- α-cristobalite SiO$_{2}$(101) surface with 4.9 single silanol groups per nm², band of the O-H stretch of hydrogen-bonded OH bonded to Si (the higher in wavenumber of 2 such; one mode per cell) at the reacting site after the step O-MoCl4* + H2O → O-MoCl3(OH)* + HCl (earlier: MoCl5 binds at O-H and loses Cl as HCl), 1.6 nm² surface cell: PBEsol (remark: such values missed their lab check in r2SCAN+rVV10; the product may have lower forms) wave number (harmonic) 3387 cm^-1
- amorphous In-Ga-Zn-O (In:Ga:Zn = 4:2:3), O atom (bonded to 3 In; 3.67 Å from the defect) at an O vacancy holding one H (charge -1; as H on metal; the missing O was bonded to 3 In and 1 Zn; nearest metals In at 2.0 Å, In at 2.0 Å, Zn at 2.3 Å, In at 2.7 Å and Zn at 3.2 Å): LAK on r2SCAN geometries (remark: such values missed their lab check; a learned potential made the glass; it may ionize in a larger cell; metals trap two of the electrons, and in HSE06 such forms are almost never as stable as charge +1) ¹⁷O quadrupolar coupling constant C_Q 3.76 MHz
- H elimination from adsorbed SiH$_{3}$Cl to adsorbed SiH$_{2}$Cl on Si-terminated IrSi(011) (lattice axes b < a < c) carrying 8.9 Cl/nm², supercell area of 1.57 nm²: harmonic transition-state theory on r2SCAN+rVV10//rev-vdW-DF2 (remark: the same calculation in rev-vdW-DF2 missed its lab check on clean surfaces' barriers; the layer rearranges into a higher form than its reference, and a lower one may exist; the saddle has no imaginary mode on a rigid slab; DFT didn't follow the whole path) log10(k$_{rev}$/s⁻¹) at 300 °C, per site at unit coverages -4.2
- amorphous In-Ga-Zn-O (In:Ga:Zn = 2:1:3), O atom (bonded to 1 In and 3 Zn; 3.62 Å from the defect) at an O vacancy holding two H (charge 0; as two H on metals; the missing O was bonded to 3 In and 1 Zn; nearest metals In at 2.0 Å, Zn at 2.3 Å, In at 2.5 Å, In at 2.5 Å and Zn at 2.6 Å): HSE06 on r2SCAN geometries (remark: such values missed their lab check; a learned potential made the glass) ¹⁷O quadrupolar coupling constant C_Q 2.97 MHz
- clean (100) surface of germanium with p(2×2) ordering of buckled dimers, surface Ge atom (bonded to 3 Ge, and to Hf of the adsorbate; 0.5 Å below the adsorbate-free surface's top heavy atom) beside intact adsorbed HfI4, adsorbate coverage of 0.78 per nm²: r2SCAN on r2SCAN+rVV10 geometries Bader charge on Ge in the ground state -0.30 e, final-state Bader charge of Ge, including the core-hole charge -0.57 e
- C_O with added H near the a-Al$_{2}$O$_{3}$/a-InGa$_{3}$Zn$_{2}$O$_{8}$ interface, 1.8 angstroms inside the InGa$_{3}$Zn$_{2}$O$_{8}$ (amorphous) from interface 1: HSE06 (remark: one site in one model) integrated spin density in charge state 0 1 μB, largest atomic Hirshfeld spin population, on C, charge state 0 0.58 μB
- amorphous ZnSnO$_{3}$ network, reaction Zn-O + H2 → Zn-H + H-O of one molecule with one Zn-O bond, minimum from a search over such bonds: PBE0-D3(BJ) on r2SCAN+rVV10 geometries (remark: barely checked against measurements; a learned potential made the glass; probably about 0.2 eV too low, to judge by coupled cluster on molecules; the search is unsure in glasses with a metal; reducing the cations instead may be far more favourable; the molecule may have easier ways to react; includes a lasting rearrangement of the glass) transition-state energy relative to the gas-phase molecule and pristine glass 0.74 eV
- MoOI2 adsorbed on Mo/Si-terminated tetragonal MoSi2(110): rev-vdW-DF2 length of the Mo–O bond in the adsorbed state 2.05 Å
- a Ga vacancy with added H near the interface of Si3N4 on the polar faces of Al0.25Ga0.75N, 3.2 Å into the Al0.25Ga0.75N from interface 1, the metal face, (0001), of Al0.25Ga0.75N against Si3N4: HISS (remark: one site in one model; a broken-symmetry spin state; not checked against measurements) binding energy E$_{b}$ referenced to an isolated H atom, positive for a bound state, with the defect charge unchanged at +1 4.81 eV
- single Cu atom adsorbed on a pseudomorphic Mo bilayer on Ru(0001): r2SCAN+rVV10 (remark: a lower site may have been missed; the adatom is partly embedded, or the surface buckles under it; probably depends on the cell's size; the added element's arrangement is assumed) adatom–Mo bond length (shortest) at the most stable site 2.51 Å, elevation above the unadsorbed surface's outermost atom at the energetically lowest site 1.93 Å, Bader charge at the preferred adsorption site -0.18 e, abs(m$_{s}$) of the adatom from Hirshfeld partitioning, lowest-energy adsorption site 0.00 μB
- initially bare Nb(110), after adsorbing 19.6 O per nm², removal of one surface atom as Nb(g), 0.92 nm² cell: RPBE//r2SCAN+rVV10 (remark: not checked against measurements; a rebuilt layer, which a real surface needn't reach; an upper bound) energy of removal at the most favourable site found, using surface ligands where any are needed 7.07 eV
- amorphous oxide of In and Zn in the atomic ratio 2:1, O atom (bonded to 2 In and 2 Zn; 3.42 Å from the defect) at interstitial H (charge +1; as a hydroxyl; nearest metals Zn at 2.4 Å, In at 2.8 Å, In at 2.8 Å, In at 2.9 Å and In at 3.2 Å): r²SCAN (remark: not checked against measurements; a learned potential made the glass; without the cell's charged background, about 0.2 eV higher per unit of positive charge; with the core hole its sign may differ) initial-state chemical shift of the O 1s binding energy from its mean in the defect-free film 0.41 eV, initial-state chemical shift of the O 1s XPS binding energy from the same atom's defect-free value 0.27 eV
- Ga in place of one Ni atom 1.4 Å below the Al-terminated NiAl(100) surface: rev-vdW-DF2 (remark: this method missed its lab check on pure metals; the clean slab may be magnetic; run without spin, though it may be magnetic; metastable, as the impurity lies over 1 eV lower away from the site) E$_{sub}$ (Ga from GaH$_{3}$(g) − 3/2 H$_{2}$(g), Ni to FM bulk Ni) 0.30 eV
- intermediate in the aqueous cleavage of the Si-O bond of Si(OH)-O at a corner of the cube Si8O12, whose other corners bear H (a cluster model of SiO2) by HF, 3 further explicit waters, etchant at 1 mol/L, associative path; at this point: adduct: ωB97M-V/SMD//B3LYP-D4 Wiberg index of the scissile Si–O bond to the leaving group 0.55, Wiberg bond index of the newly formed Si–F bond 0.49
- amorphous In-Ga-Zn-O (In:Ga:Zn = 3:2:1), O atom (bonded to 3 In, 1 Ga and 1 Zn at 2.07 to 2.43 Å), quenched sample no. 5, free of defects: HSE06 on r2SCAN geometries (remark: such values missed their lab check; a learned potential made the glass) ¹⁷O quadrupolar coupling constant C_Q 1.53 MHz
- adsorbed Al monomer on Cu(111) stretched biaxially by 3%: r2SCAN+rVV10 (remark: not checked against measurements) ΔE$_{hop}$, easy direction 0.041 eV
- amorphous Hf$_{2}$Si$_{2}$O$_{5}$N$_{2}$ network, reaction Si-O + H2 → Si-H + H-O of one molecule with one Si-O bond, at the bond giving the lowest saddle point located: r2SCAN on r2SCAN+rVV10 geometries (remark: barely checked against measurements; a learned potential made the glass; probably about 0.2 eV too low, to judge by coupled cluster on molecules; the search is unsure in glasses with a metal; the attacked bond doesn't fully break; a higher saddle may lie on the way; includes the molecule's move from another atom, where it may react more easily) barrier height from the molecule's lowest-energy configuration adjacent to the bond 0.83 eV
- HF attack on a TaO(OH)$_{2}$-OTaO(OH)$_{2}$ cluster representing Ta$_{2}$O$_{5}$ with Ta–O bond rupture in aqueous medium, extra explicit waters: 4, etchant: 1 M, path: new group binds to the metal first: r2SCAN-D4/SMD//B3LYP-D4 (remark: this method missed its lab check; includes the metal's uptake of water; the metal may hold too few waters; forms with a further bridge, which can be much lower, were left out) relative Gibbs energy of the pre-reactive complex (25 °C, separated reactants as zero) -95.5 kJ mol⁻¹, Gibbs free energy of the first transition state (Ta-F bond formation and H transfer) relative to the separated reactants at 25 °C -69.9 kJ mol⁻¹, free energy of intermediate 1 (bond not yet cleaved, new ligand other than water bound to the metal) at 25 °C with respect to the separated reactants -133.9 kJ mol⁻¹, ΔG(separated reactants → TS2) at 25 °C with 2 H transfers in TS2 -76.5 kJ mol⁻¹, Gibbs free energy change at 25 °C from the separated reactants to the second intermediate, with the bond intact and a new non-water ligand on the metal center -110.0 kJ mol⁻¹, free energy of the product complex with respect to the isolated reactants at 25 °C -103.3 kJ mol⁻¹
- bulk CrF3 (R-3c), etch reaction CrF3(s) + 3 Hhfac(g) → Cr(hfac)3(g) + 3 HF(g): rev-vdW-DF2//r2SCAN+rVV10 (remark: only r2SCAN+rVV10 has a lab check's verdict) overall reaction energy per removed atom 0.46 eV
- Fe_4 on clean ZrN(100), lowest total energy among the structures sampled, no cluster-surface reaction: r2SCAN+rVV10 (remark: this method missed its lab check; its magnetic state differs between methods) cluster binding energy per atom vs. separated adatoms on the surface (positive = bound) 0.44 eV, energy to remove one atom from the cluster as an isolated adatom 1.19 eV, formation energy per atom with respect to bulk metal 1.32 eV, energy released per atom on forming the adsorbed cluster from free gas-phase atoms (positive if exothermic) 3.56 eV, E_2 + E_2 − E$_{N}$ (adsorbed clusters, N the total number of atoms) 1.51 eV
- monoclinic HfO$_{2}$ (#14), W–vacancy defect pair (W$_{\mathrm{Hf}}$–Vac$_{\mathrm{O}}$), charge -1, spin 3/2, on the O site with 3 Hf at a mean 2.08 Å, about C1 symmetry, nucleus: Hf with 7 O at 2.07 to 2.27 Å, 3.51 Å from the atom with the most spin: HSE06 (remark: hardly checked against measurements for such a metal; the isotropic part lacks core polarization) hafnium-177 hyperfine interaction tensor eigenvalue closest to zero 3.34 MHz, ¹⁷⁷Hf A-tensor eigenvalue of intermediate magnitude 3.66 MHz, hafnium-177 hyperfine interaction tensor eigenvalue farthest from zero 4.42 MHz
- hexagonal HfB$_{2}$ (#191), V_B–N complex, B vacancy creation plus N insertion beside 2 B, chemical potentials set by N$_{2}$ gas and pure boron: PBEsol on rescaled r2SCAN geometries (remark: not checked against measurements) solution energy without ZPE correction 3.42 eV, E$_{sol}$ incl. r2SCAN ZPE 3.41 eV
- interstitial Fe atom in organosilicate glass (SiCOH) with CH3:Si = 1:1, electron chemical potential at midgap: PBEsol on r2SCAN geometries (remark: not checked against measurements; the glass is a bond-switching model; a higher charge may be more stable) ground-state charge state 1 e
- A-La$_{2}$O$_{3}$, Y–O defect pair (Y$_{\mathrm{La}}$–O$_{\mathrm{i}}$), charge -1, spin 1/2, about Cs symmetry, nucleus: O with 1 O at 2.09 Å, 1 Y at 2.17 Å and 2 La at 2.39 Å, part of the defect and with the most spin: DD-PBE0 on HSE06 geometries (remark: this charge is never the stable one) isotropic hyperfine interaction with the oxygen-17 nucleus -88.7 MHz, axial component of the ¹⁷O hyperfine tensor, (A∥ − A$_{iso}$)/2 -84.8 MHz, quadrupolar coupling constant χ of oxygen-17 -8.80 MHz, net spin within the atom's Voronoi cell 0.536 electrons
- parallel bilayer of GaSe-type InS on SnSe2 in AbC CaaC stacking, stacking order: bottom → top, anions: uppercase, in-plane lattices: strained to match: rev-vdW-DF2 (remark: not checked against measurements) potential step ΔV (upper minus lower vacuum) 12.2 mV
- MgO (Fm-3m), Pd on Mg's site, charge -1, spin 1/2, about D4h symmetry, nucleus: Mg with 6 O at 1.99 to 2.12 Å, 4.23 Å from the atom with the most spin, mean of 4 alike: HSE06 (remark: the isotropic part lacks core polarization) magnesium-25 hyperfine interaction along the principal axis of weakest coupling -2.73 MHz, magnesium-25 hyperfine interaction along the principal axis of second-strongest coupling -2.73 MHz, largest-magnitude ²⁵Mg A-tensor eigenvalue -3.64 MHz
- ZrO$_{2}$ in the tetragonal P42/nmc structure with V replacing 6.25% of the cations and N replacing 3.12% of the anions, relaxed lattice parameters and positions (zero stress), one Zr$_{30}$V$_{2}$O$_{62}$N$_{2}$ SQS, no configurational averaging: PBEsol (remark: the same calculation in r2SCAN+rVV10 missed its lab check) orientationally averaged static dielectric constant, clamped cell 49.6, minimum principal value of the static relative permittivity tensor at fixed strain 21.6, intermediate principal static κ at fixed strain 57.9, maximum principal value of the clamped static dielectric tensor (constant strain) 69.4
- bare tetragonal SrTiO3(001), TiO2-ended, ordered monolayer of the carboxylic acid C13H26O2 (R-COOH → RCOO* + H*, R = dodecyl, H* on a surface anion), surface density 4.95 molecules per nm², 3 in each cell: rev-vdW-DF2 (remark: not checked against measurements) per-molecule reaction energy ΔE$_{r}$ (from the uncoated surface and gaseous reactant, ΔE$_{r}$ < 0 favorable) -2.66 eV, area-normalized reaction energy with respect to the uncoated substrate and the vapor (negative values favorable) -13.2 eV/nm²
- monoclinic Ga$_{2}$O$_{3}$, substitutional Ag impurity at the Ga site (Ag$_{\mathrm{Ga}}$), charge -1, spin 1/2, on the Ga site with 6 O at a mean 2.00 Å, about C1 symmetry, nucleus: Ga with 6 O at 1.90 to 2.09 Å, 3.08 Å from the atom with the most spin: HSE06 (remark: the isotropic part lacks core polarization) A$_{iso}$(⁶⁹Ga) -14.2 MHz, axial hyperfine coupling constant b of ⁶⁹Ga (with A∥ = a + 2b) 0.33 MHz
- HfZrO4 (Pc), W on Hf's site next to interstitial H, polar orthorhombic phase, Hf and Zr in alternate (001) planes, charge -2, C1 symmetry, local vibrational mode: the 2nd highest of 3: HSE06 at r2SCAN's lattice wave number within the harmonic approximation 1338 cm^-1
- B diffusion toward the bulk at the Rh(100) surface, 1.7 × 10¹⁴ B atoms/cm², from the preferred adsorption site to the preferred site up to 2.15 Å below the surface: r2SCAN+rVV10 on rescaled rev-vdW-DF2 geometries (remark: not checked against measurements) overall energy barrier without zero-point correction 1.41 eV
- the gas-phase protolysis TaH3Cp2 + PH3 → TaH2(PH2)Cp2 + H2: transition-state theory with Eckart tunneling on r2SCAN-D4//ωB97X-D3(BJ) (remark: the same calculation in ωB97M-V missed its lab check on rates) log10(k$_{∞}$/cm³ molecule⁻¹ s⁻¹) at 100 °C -35.0, log10(k$_{∞}$/cm³ molecule⁻¹ s⁻¹) at 200 °C -30.4, log10(k$_{∞}$/cm³ molecule⁻¹ s⁻¹) at 300 °C -27.3, log10(k$_{∞}$/cm³ molecule⁻¹ s⁻¹) at 400 °C -25.1